Simulation summary

LAK on r²SCAN geometries run on amorphous 3:1:2 indium-gallium-zinc oxide, O atom (bonded to 1 In, 1 Ga and 2 Zn; 3.93 Å from the defect) at an O vacancy (charge +2; the missing O was bonded to 1 In, 2 Ga and 1 Zn; nearest metals Zn at 2.0 Å, In at 2.1 Å, Ga at 2.2 Å, Ga at 2.3 Å and In at 3.7 Å) (remark: such values missed their lab check; a learned potential made the glass; includes a lasting rearrangement of the glass) finished: ¹⁷O C_Q = -2.12 MHz
harmonic transition-state theory on r²SCAN+rVV10//rev-vdW-DF2 run on the reaction Al(CH3)3Cl* → Al(CH3)3* + Cl* on Al-terminated RuAl(100) (remark: the same calculation in rev-vdW-DF2 missed its lab check on barriers) finished: log10 of the backward rate constant in site⁻¹ s⁻¹ at 300 °C and unit coverages = 11.0
scalar-relativistic ωB97M-V run on Fe + Kr system (two neutral atoms in free space), lowest electronic state found, relative to the separated-atom limit (remark: not checked against measurements) finished: V(r = 0.6 Å) = 860.2 eV, V(r = 0.7 Å) = 506.4 eV, V(r = 0.8 Å) = 302.0 eV, V(r = 0.9 Å) = 181.3 eV, V(r = 1 Å) = 114.3 eV, V(r = 1.1 Å) = 73.22 eV
HSE06-D3(BJ)//r²SCAN+rVV10 run on β-Si3N4(0001) with surface densities of 6.0 NH2/nm² and 6.0 NH/nm², etch step (*N)Si(OH)3 + H2O(g) → *NH + Si(OH)4(g) (H2O breaking the last Si-N back bond; once the site has reacted with 2 H2O), 1.50 nm² slab cell (remark: r2SCAN+rVV10 missed its lab check on barriers) finished: activation energy from the adsorbed state = 1.82 eV, transition-state energy relative to the separated reactants = 1.29 eV, energy barrier of the back reaction from the adsorbed products = 2.52 eV
rev-vdW-DF2 with spin-orbit coupling run on 3R-stacked bilayer WS2 (AbA BcB), site letters run upward, cations lowercase and anions uppercase, doped between two symmetric gate electrodes, Fermi statistics at 300 K, nuclei fixed (remark: not checked against measurements; rough if the carriers fill a light pocket) finished: Fermi level measured upward from the valence band edge for a 2D hole concentration of 3×10¹³ cm⁻² = -73 meV, Fermi level measured upward from the valence band edge for a 2D hole concentration of 1×10¹³ cm⁻² = -11 meV, Fermi level measured upward from the valence band edge for a 2D hole concentration of 0.3×10¹³ cm⁻² = 29 meV, Fermi level relative to the conduction band minimum at an electron density of 0.3×10¹³ cm⁻² = -56 meV, Fermi level relative to the conduction band minimum at an electron density of 1×10¹³ cm⁻² = -20 meV, Fermi level relative to the conduction band minimum at an electron density of 3×10¹³ cm⁻² = 24 meV
RPBE//r²SCAN+rVV10 run on AlN(10-10) slab, initially bare, with F surface coverage of 2.2 atoms per square nanometre, reaction HF(g) → F(surface) + 1/2 H2(g), 0.93 nm² slab cell (remark: not checked against measurements) finished: ΔEr averaged over coverage from 0 to this value = -0.83 eV
ωB97M-V//ωB97X-D3(BJ) run on gas-phase fragmentation reaction [C2HCl3]⁺ → [CHCl]⁺ + CCl2, parent molecule: trichloroethylene (remark: not checked against measurements) finished: reaction energy for dissociation at 0 K = 5.63 eV
HSE06 on r²SCAN geometries run on a-InGaZnO4 obtained at a quenching rate of 270 K ps⁻¹, O atom (bonded to 3 In and 1 Zn; 3.43 Å from the defect) at an O vacancy (charge +2; the missing O was bonded to 1 In and 3 Zn; nearest metals Zn at 1.9 Å, Zn at 2.1 Å, In at 2.6 Å, Zn at 2.9 Å and Ga at 3.3 Å) (remark: such values missed their lab check; a learned potential made the glass; includes a lasting rearrangement of the glass) finished: ¹⁷O C_Q = 3.35 MHz